Simulation summary

ScPt2Ga in No. 63 was studied in r²SCAN, where its formation energy per atom equals -1.10 eV atom⁻¹.